{"compound": "rhombohedral AuCV2", "space_group": "R3m", "method": "DFT (PBEsol)", "elastic modulus C13 [GPa]": 142.4, "elastic modulus C33 [GPa]": 356.6, "elastic modulus C44 [GPa]": 72.86, "Drude plasma energy ħω_p averaged over directions [eV]": 3.856, "bare in-plane plasma frequency ωp,ab [eV]": 4.071, "c-axis Drude plasma frequency [eV]": 3.385}
{"compound": "monoclinic GePd8Sn", "space_group": "C2/m", "method": "r2SCAN meta-GGA", "average nearest-neighbor distance around Sn (CN = 8) [Å]": 2.600, "average nearest-neighbor distance around Ge (CN = 8) [Å]": 2.507}
{"compound": "tetragonal aluminum antimonide", "space_group": "P42/mnm", "experimental value": "AlSb (cubic, F-43m): density 4.26 g/cm³ (298 K)", "method": "HSE06 hybrid DFT", "calculated density [g/cm^3]": 3.998, "average nearest-neighbour interatomic distance [Å]": 2.659, "unit-cell parameter a [Å]": 7.516, "lattice parameter c [Å]": 4.375, "mean distance between the aluminum site and the 4 closest atoms [Å]": 2.675}
{"compound": "tetragonal AsBr5ClCs2Na", "space_group": "I4mm", "method": "r2SCAN-L", "electron effective mass m* [mₑ]": 0.48}